Calculated properties

At the DFT (r2SCAN) level, Au₄Y₄SiGe₃ (Cm, no. 8) shows a density of 9.236 g/cm³, a mean distance to the nearest neighbour of 2.706 Å, a lattice constant a of 16.82 Å, a lattice constant b of 4.382 Å, a lattice constant c of 7.597 Å and a β of the conventional cell of 116.8 °. According to hybrid DFT (HSE06), Pb2ClF5 (I4mm) has a density of 4.587 g/cm³, a mean distance to the nearest neighbour of 2.169 Å, a lattice constant a of 6.266 Å, a lattice constant c of 10.05 Å, a mean distance from F to its nearest neighbour of 2.091 Å and a mean distance from Cl to its nearest neighbour of 2.413 Å. At the DFT (r2SCAN) level, In2ZnN (Cmcm) shows a density of 7.596 g/cm³, a mean distance to the nearest neighbour of 2.424 Å, a lattice constant a of 3.359 Å, a lattice constant b of 16.59 Å, a lattice constant c of 4.848 Å and a mean distance from In to its 2 nearest neighbours of 2.353 Å. At the DFT (r2SCAN) level, Al₄Ta₇ZrC₄ (Cm, no. 8) shows a density of 10.77 g/cm³, a mean distance to the nearest neighbour of 2.348 Å, a lattice constant a of 28.54 Å, a lattice constant b of 3.100 Å, a lattice constant c of 5.376 Å and a β of the conventional cell of 100.8 °. According to hybrid DFT (HSE06), Ga₃Al₃PAs₂Sb₃ (Cm, no. 8) has a density of 4.545 g/cm³, a mean distance to the nearest neighbour of 2.481 Å, a lattice constant a of 13.79 Å, a lattice constant b of 4.162 Å, a lattice constant c of 11.77 Å and a β of the conventional cell of 115.2 °. According to DFT-PBEsol, Bi₂LiNa₄Cs (P3m1, no. 156) has a density of 3.909 g/cm³, a mean distance to the nearest neighbour of 3.170 Å, a lattice constant a of 5.380 Å, a lattice constant c of 11.01 Å, a mean distance from Na to its 6 nearest neighbours of 3.286 Å and a mean distance from Li to its 6 nearest neighbours of 3.315 Å. According to DFT (r2SCAN), SnC₇ (P4̄3m, no. 215) has a density of 5.206 g/cm³, a mean distance to the nearest neighbour of 1.714 Å, a lattice constant a of 4.014 Å, a mean distance from Sn to its 4 nearest neighbours of 1.943 Å and a mean distance from C to its 4 nearest neighbours of 1.718 Å. According to DFT (r2SCAN), Pt₈V (I4/mmm, no. 139) has a density of 19.87 g/cm³, a mean distance to the nearest neighbour of 2.704 Å, a lattice constant a of 8.331 Å, a lattice constant c of 3.881 Å and a mean distance from Pt to its 12 nearest neighbours of 2.773 Å.